Formula; Space group; System; Theory; Result
ordered Zr₀.₅Ti₁.₅C; P-3m1; P(C) center (next to 6 Ti), 1/12 substitution; r2SCAN+D3(BJ)-ATM; near-Fermi-level density of states (DOS, window half-width ≈ 0.4 eV) 0.712 states/eV per atom
Sc₈Al₃InSe₄; R-3m; -; DFT (PBEsol); volume 21 Å³ per atom
Hf5Si3; P63/mcm; W substituting for Si, 1 in 12; DFT (PBEsol); near-Fermi-level density of states (DOS, window half-width ≈ 0.4 eV) 0.574 states/eV per atom
U₂Co₃Si(10-10) surface; P6₃/mmc; d_slab = 4.4 Å; optPBE-vdW; magnetic moment 0.6 μB per atom
NiAg₂Al₄; I4mm; neutral Ni(Ag) center (site 2 of 2), vs. pure elements, 35 atoms/cell; r2SCAN meta-GGA; defect formation enthalpy ΔHf -0.7 eV
cubic pyrochlore Ca₂Ta₂O₇; -; Sr(Ca) center, 1/8 substitution; optB88-vdW; "computed widest band gap in the vicinity of the Fermi level 2.131 eV; computed energy of the lowest unoccupied state relative to the highest occupied state 2.131 eV"
Zr₆Co₄AgAu; I4/mmm; -; DFT-LDA; volume 16 Å³ per atom
moncheite (PtTe₂); -; Sb(Pt) center, 1/9 substitution; r2SCAN meta-GGA; "lattice constant a 4.047 angstrom; unit-cell parameter c 5.729 angstrom; average of the 6 shortest interatomic distances from the doping site 2.921 angstrom; relative change in volume per atom 3.577 %"